Computed values

CuHfZn2 (F-43m) by HSE06 => density of electronic states g(E) within roughly 0.2 eV on either side of the Fermi level 0.274 states/eV per atom, mean Fermi speed 8.682 10⁵ m/s, G_VRH 44.26 GPa, VRH Young's modulus 117.8 GPa, elastic stiffness c11 148.7 GPa, elastic stiffness c12 99.83 GPa
STi (P-6m2), +2.25% shear, axes [1-100] and [0001] by r2SCAN => density of electronic states g(E) within roughly 0.2 eV on either side of the Fermi level 0.164 states/eV per atom, mean Fermi speed 2.405 10⁵ m/s, strain energy 3.379 meV per atom, shear stress τ 3.239 GPa